Computed values

Compound & System & Theory & Core-level Ru 3d5/2 binding energy (from the Fermi level, calibrated to one measured line) [eV] & Core-level Ru 3d5/2 binding-energy shift (relative to the substrate's own line) [eV] \\
\hline
(2×2)-O/Ru(0001) (0.25 ML, hcp hollow) & surface Ru atom (bonded to O and 9 Ru, and to N of the adsorbate; 1.0 Å below the adsorbate-free surface's top heavy atom) beside intact adsorbed NH2, coverage 0.99 per nm² & PBEsol ΔSCF on r2SCAN+rVV10 geometries & 280.18 & 0.18 \\